Relaxed structures from a DFT study of the gas-phase reaction Ru(acac)2(CO) + SiH3OH → RuH(OSiH3)(acac)2(CO); second reactant: a molecular model of a lone silanol, in its smallest model, surface modeled: silica, acac: acetylacetonate

They can include metastable forms and fragments. Learned potentials proposed many of the starting structures.

The reactants' complex (11 C, 18 H, 6 O, 1 Ru and 1 Si atoms, singlet), relaxed in ωB97X-D3(BJ):
37
pbc="F F F"
Ru -0.857 0.171 -0.776
C 2.134 -2.732 -1.965
H 1.554 -3.349 -2.669
H 2.816 -3.377 -1.397
H 2.717 -2.012 -2.56
C 1.181 -1.972 -1.075
O 0.389 -1.195 -1.716
C 1.217 -2.183 0.306
H 1.955 -2.898 0.669
C 0.367 -1.602 1.276
C 0.502 -2.036 2.717
H 0.619 -1.143 3.35
H 1.346 -2.718 2.878
H -0.431 -2.534 3.024
O -0.529 -0.739 1.061
C -2.311 3.316 1.782
H -3.083 3.723 1.112
H -1.812 4.138 2.312
H -2.819 2.666 2.511
C -1.347 2.477 0.975
O -1.904 1.548 0.31
C 0.027 2.779 1.023
H 0.319 3.624 1.646
C 1.059 2.105 0.348
C 2.484 2.581 0.514
H 2.568 3.427 1.207
H 2.879 2.874 -0.47
H 3.099 1.743 0.877
O 0.931 1.099 -0.417
C -1.135 1.099 -2.361
O -1.286 1.691 -3.329
O -1.832 -1.878 -3.174
H -0.889 -1.718 -3.313
Si -2.222 -1.792 -1.579
H -1.596 -2.827 -0.726
H -2.418 -0.37 -0.816
H -3.693 -1.986 -1.555
